Formula & Space group & Case & Functional & Remark & ¹⁷O quadrupolar coupling constant C_Q [MHz] & Voronoi spin population of the atom [electrons] \\
\hline
monoclinic HfO₂ & - & Si substitutional on Hf next to a Si substitutional on Hf, charge -1, spin 1/2, about C1 symmetry, nucleus: O with 1 Si at 1.68 Å and 2 Hf at 2.10 to 2.18 Å, 1.68 Å from the atom with the most spin & r2SCAN on HSE06 geometries & this charge is never the stable one & -2.77 & 0.055 \\
HfZrO₄ & Pc & W substitutional on Hf, polar orthorhombic phase, Hf and Zr in alternate (001) planes, charge +1, spin 1/2, about C1 symmetry, nucleus: O with 1 W at 2.03 Å, 1 Hf at 2.09 Å and 1 Zr at 2.20 Å, 2.03 Å from the atom with the most spin & r2SCAN on HSE06 geometries & - & 2.92 & 0.026 \\